DFT results

Q: What does BEEF-vdW give for Ti_Cd in stannite CCdTS (1-in-4 replacement) (remark: doubtful)?
A: The total magnetic moment per cell is 0.295 Bohr magnetons and the max. atomic spin moment m_s is 0.178 Bohr magnetons.

Q: What does DD-r2SCANH give for Li2TiF6 in P42/mnm?
A: The calculated width of the largest electronic gap close to E_F is 9.861 eV and the calculated highest occupied to lowest unoccupied eigenvalue gap is 9.861 eV.

Task: estimate the PBEsol result for NbNi₂Si₄Ta in No. 99.
Answer: net magnetization 0.05 μ_B/atom

Task: estimate the PBEsol result for Cd_Ga (14-fold site) in Ga₄PtRu₃ in No. 166 (1-in-16 replacement).
Answer: density of states N(E) averaged over approximately E_F ± 0.4 eV 0.458 states/eV per atom

Q: What does PET-OMAD-S (machine-learned potential) give for the Cd₂Ge₂Sr (100) surface in No. 139 (film 4.5 angstroms in thickness)?
A: The γ_surf is 0.68 J/m^2.

Task: estimate the r2SCAN+D3(BJ) result for MoReS₈VW in No. 8.
Answer: effective mass of electrons 0.73 m_e

Q: What does r2SCAN+SOC give for the PdRu₄Si₅ (110) surface in No. 123 (film 4.1 angstroms in thickness)?
A: The calculated band-gap energy is 0.00 eV.

Task: estimate the r2SCAN result for neutral In_La (18-fold site) in Au₈In₃La₃ in No. 12 (cell size N_atoms = 28).
Answer: avg. 1NN radial relaxation around the defect (+ outward, − inward) -0.008 Å and maximum host-atom displacement 0.130 Å

Task: estimate the r2SCAN result for AsHf₈Ni₄P₃ in No. 8.
Answer: density ρ 11.64 g/cm3, average nearest-neighbor distance 2.477 Å, cell length a 10.36 Å, b lattice parameter 7.186 Å, length of lattice vector c 7.520 Å and β (conventional cell) 111.1 °

Q: What does HSE12+SOC give for the (100) surface of BaAlSiF in P4/nmm (12.6 Å film)?
A: The calculated minimum direct band gap is 0.413 eV.

Task: estimate the r2SCAN+rVV10 result for the MnMo₂V₆ (010) surface in No. 12 (film 8.5 angstroms in thickness).
Answer: workfunction 4.97 eV

Task: estimate the r2SCAN result for a neutral Y-on-Mg antisite in MgY3Zn4 in R-3m (32-atom cell).
Answer: density of states N(E) averaged over approximately E_F ± 0.4 eV 0.621 states/eV per atom

Task: estimate the HSEsol result for a 2D sheet of indium(II) telluride in No. 166 (1 layer thick).
Answer: ionization potential 5.85 eV

Q: What does PBEsol give for the Ca₂MgPd₂ (100) surface in No. 71 (film 8.6 angstroms in thickness)?
A: The γ_surf is 0.98 J/m^2.

Q: What does r2SCAN give for the Mo₅TaW₄ (101) surface in No. 123 (film 12.4 angstroms in thickness)?
A: The calculated band-gap energy is 0.00 eV.

Task: estimate the PBEsol result for a (010)-oriented film of MoNb₃Ru₂ (slab thickness ca. 13 Å, Miller indices {110} in the underlying cubic lattice, Ni substitution at the outermost Ru positions).
Answer: average nearest-neighbor distance 2.634 Å, thickness excluding van der Waals radii 11.01 Å and separation between a replacement atom and the closest atom in the rest of the thin film 2.518 Å